PBE gives Cr4AlCuS8 [F-43m] (ε_biax = +1.5% in the (001) plane, all other strains zero) a lowest zone-centre optic mode frequency (negative when imaginary) of 111.8 1/cm.
MACE-MPA-0 (machine-learned potential) predicts that SnTi2Pb3O9 [P4/mmm] has a lowest zone-centre optic mode frequency (negative when imaginary) of -180.5 1/cm.
PBEsol predicts that tetragonal strontium acetylide [I4/mmm] (under uniaxial strain of +1.5% in the [110] direction) has a lowest zone-centre optic mode frequency (negative when imaginary) of 176.6 1/cm.
MACE-MPA-0 (machine-learned potential) gives B2 RuSc (under uniaxial strain of -3.6% in the [001] direction) a lowest zone-centre optic mode frequency (negative when imaginary) of 155.5 1/cm.